{"formula": "Mn_Cu substitutional defect at the Σ5(210)[001] STGB in fcc Cu", "case": "1 Mn/(0.14 nm² GB), tension ⊥ GB, T = 0 K, fixed lateral cell, 30-site bicrystal, min. width 3.6 Å, GB–GB distance 12 Å, ε vs. clean bicrystal length, tension > 0", "xc": "RPBE", "σn at ε = 18% [GPa]": 14.3, "σn at ε = 21% [GPa]": 15.0, "σn at ε = 22.5% [GPa]": 15.0}